formula; space group; functional; unit-cell parameter a [Å]; c lattice constant [Å]; volumetric mass density [g/cc]; avg. NN distance rNN [Å]; shortest interatomic contact [Å]
Co2PdNi5; No. 160; PBEsol; 2.510; 48.56; 9.733; 2.443; 2.411